Simulation summary

AgAuInBSe4 (I-4, #82) by PBEsol+D3(BJ) (remark: doubtful: it includes the strain energy of another functional's geometry) -> E_form -0.1 eV atom⁻¹
Ti2TaAlC2 (P-3m1) by PBEsol -> E_form -0.8 eV atom⁻¹
HfWO4 (C2/m, #12) by r2SCAN -> E_form -2.7 eV atom⁻¹
CaLa2Pt2PdSn3 (Amm2, #38) by HSE06 (remark: doubtful: it includes the strain energy of another functional's geometry) -> E_form -1.1 eV atom⁻¹
ScMnGe (I4/mmm, #139) by HSE06 (remark: doubtful: it includes the strain energy of another functional's geometry) -> E_form -0.4 eV atom⁻¹
Ni3CuAl3 (R3m) by r2SCAN (remark: doubtful: it includes the strain energy of another functional's geometry) -> E_form -0.1 eV atom⁻¹
Mg3PtAl3Ge2 (P-62m, #189) by r2SCAN -> E_form -0.5 eV atom⁻¹
ZnCdV2O7 (C2, #5) by SCAN (remark: doubtful: it includes the strain energy of another functional's geometry) -> E_form -2.2 eV atom⁻¹
Y2Co3RhB4C2 (C222, #21) by RPA@r²SCAN -> E_form -0.5 eV atom⁻¹
Hf2ZrO (Pnna) by PBEsol -> E_form -1.4 eV atom⁻¹
Ba2PdCuP2 (P-6m2, #187) by GAM (remark: doubtful: it includes the strain energy of another functional's geometry) -> E_form -0.5 eV atom⁻¹
SrRuP (P4/nmm) by r2SCAN -> E_form -1.0 eV atom⁻¹